Compound	Symmetry	Case	Method	Remark	Result
KBaSb (potassium barium antimonide)	F4̄3m	-	r2SCAN	-	cell parameter a 8.248 angstrom; mass density 3.529 g/cm^3; average nearest-neighbor distance ⟨dNN⟩ 3.572 angstrom
Ba2Zn2SiPb	Amm2	-	r2SCAN	doubtful: the k-mesh, or the interpolation on it, may be too coarse	cell parameter a 9.964 angstrom
Rb₂TlInO₄ (rubidium thallium indium oxide)	P2/m	-1% (010) biaxial strain	r2SCAN	-	cell parameter a 5.862 angstrom; unit cell dimension b 3.438 angstrom; cell length c 6.631 angstrom; mass density 7.203 g/cm^3; average nearest-neighbor distance ⟨dNN⟩ 2.384 angstrom; distance from indium to the closest atom in its first coordination shell 2.204 angstrom
HfCu₂ intermetallic	P6/mmm	-	r2SCAN	-	cell parameter a 4.224 angstrom; cell length c 2.873 angstrom; mass density 11.43 g/cm^3; average nearest-neighbor distance ⟨dNN⟩ 2.570 angstrom; distance from copper to the closest atom in its first coordination shell 2.439 angstrom; distance from copper to the furthest atom in its first coordination sphere 2.439 angstrom